Task: estimate the DFT-LDA result for a bilayer of α-In2Se3-type Ga2Te3 (fourfold side down) on α-In2Se3-type Ga2Te3 (fourfold side up) in AcBbA CbBaC stacking (sites lettered from the bottom, anions in capitals) (remark: not checked against measurements; rough, as the gap is nearly or fully closed; a layer's own planes slip at some shifts, so it may keep its form only by symmetry; a layer's own planes begin to slip between the stable stackings).
Answer: energy relative to AcBbA BaAcB stacking -10.44 meV per unit cell